DFT results

chalcopyrite MgSiP2, gap: HSE06, wavelength: 589, thickness: 500
functional: r²SCAN with spin-orbit coupling, by independent particles and with the shift to HSE06's gap, at long wavelengths
long-wave refractive index by independent particles with spin-orbit coupling: 2.77
long-wave birefringence by independent particles with spin-orbit coupling: 0.020

cinnabar-type HgSe, gap: HSE06, wavelength: 589, thickness: 500
functional: r²SCAN with spin-orbit coupling, by independent particles and with the shift to HSE06's gap, at long wavelengths
long-wave refractive index by independent particles with spin-orbit coupling: 3.13
long-wave birefringence by independent particles with spin-orbit coupling: 0.256